Calculated properties

1. AsKSn in R3m: DFT (PBEsol) hole eff. mass (directional harmonic avg.) 0.306 m_e, Voigt–Reuss–Hill shear modulus 18.14 GPa, isotropic Young's modulus in the Voigt–Reuss–Hill (VRH) scheme 44.92 GPa, elastic modulus C11 61.03 GPa, elastic modulus C12 18.32 GPa